Simulation summary

According to HSE06 on r2SCAN+rVV10 geometries, wurtzite Al0.75Sc0.25N co-doped with Zn on 2.08% of cation sites and O on 2.08% of anion sites (stress-free, single Al35Sc12ZnN47O special quasirandom structure, collective polarization reversal through the hexagonal-BN-like intermediate) (remark: not checked against measurements) has a polarization switching barrier of 126.9 meV per formula unit.